Calculated properties

LaLuTi2O6 (space group P4/mmm) | DFT-PBE | electronic density of states near the Fermi level (within about 0.2 eV): 0.416 states/eV per atom
SrAl2ZrO6 (space group Imm2), +1.6% biaxial strain in the (001) plane, other dimensions held | RPBE | electron band mass: 1.30 m0
BiTl3Se3 (space group R3m, #160) | DFT-PBE | electron band mass: 0.42 m0
Si2CSn (space group Pmm2, #25), pressure: 5 GPa | revTPSS | electronic density of states near the Fermi level (within about 0.2 eV): 0.235 states/eV per atom | average v_F: 8.660 10⁵ m/s
Sn2FeTaO6 (space group P4/mmm) | SevenNet-0 (machine-learned potential) (remark: not the ground state) | atomic volume: 12.9 Å³/atom
Au2Sc (space group I4/mmm, #139) | DFT-PBE | atomic volume: 18.7 Å³/atom
La4MgOS6 (space group P63mc), +1% uniaxial strain along [0001] | PBE0 | theoretical band gap: 4.58 eV
ordered AlSe0.75S0.25 (space group P-6m2, #187) | PBE+D3(BJ) | density: 3.301 g cm⁻³ | mean nearest-neighbor separation: 2.418 Å | lattice parameter a: 3.684 Å | avg. NN distance at the Al site (4 neighbors): 2.454 Å
Sn6C5Ge (space group P3m1, #156), pressure: 4.5 GPa | PET-OMat-S (machine-learned potential) | atomic volume: 17.4 Å³/atom
In2SnTe4 (space group I-4m2, #119) | DFT-PBEsol | atomic volume: 31.2 Å³/atom
HfGe4SiN8 (space group C2/m, #12), -2.25% [001] uniaxial strain, lateral dimensions fixed | HSE06@PBE | theoretical lowest direct band-gap energy E_dir: 2.297 eV
Al3P2As (space group P3m1), +0.75% uniaxial strain along [0001] | MS2 | theoretical band gap: 1.69 eV